DFT results

We ran r2SCAN on Ru diffusion in the Σ9 symmetric tilt grain boundary of fcc Ir with (221) boundary plane and [11̄0] tilt axis (remark: this method missed its lab check; not relaxed in its magnetic state) and found that its activation energy in the easiest direction minus the bulk's is -1.43 eV and its activation energy in the easiest direction minus the bulk's, plus the segregation energy is -1.48 eV.